Calculated properties

r2SCAN+U gives iron(II) sulfite (space group R$\bar{3}$, #148) an energy offset ΔE to the next same-spin valence band of 0.00 eV.
r2SCAN+U predicts that Na$_{3}$Ba$_{2}$UO$_{6}$ (space group C2/m, #12) has an energy offset ΔE to the next same-spin valence band of 1.35 eV and an energy distance to the opposite-spin VBM of 1.33 eV.
r2SCAN+U gives Sr$_{4}$Fe$_{2}$WMoO$_{12}$ (space group P$\bar{1}$, #2) an energy offset ΔE to the next same-spin valence band of 0.05 eV.
r2SCAN predicts that Ce$_{6}$ZnSi$_{2}$S$_{14}$ (space group P3, #143) has an energy offset ΔE to the next same-spin valence band of 0.00 eV and an energy distance to the opposite-spin VBM of 1.31 eV.